DFT results

Q: What does r2SCAN meta-GGA give for monoclinic Ge2MnPd in P2_1/m?
A: The magnetic moment per atom is 0.8 Bohr magnetons per atom.

Task: estimate the HSE06 fit to orders, Monte Carlo result for orthorhombic CrMoO4 in Cmmm.
Answer: Curie temperature TC from exchange parameters fitted to HSE06 energies of magnetic configurations 117 K

Q: What does r2SCAN meta-GGA give for a (11-23)-oriented surface of rhombohedral Hf3Sb4Ta in R3?
A: The specific surface energy is 1.2 J m-2.

Task: estimate the r2SCAN meta-GGA result for the (310) surface of Li2Mg4BeSe6 in I-4.
Answer: specific surface energy 0.3 J m-2